{"compound": "low-density amorphous InGaZnO4 (5.53 g/cm³)", "system": "Ga atom (bonded to 4 O at 1.82 to 1.87 Å) (the lower in coupling of 2 such), defect-free, quenched sample 8", "method": "LAK on r2SCAN geometries", "remark": "such values missed their lab check; a learned potential made the glass", "⁷¹Ga quadrupole coupling C_Q (eQV_zz/h) [MHz]": -10.3}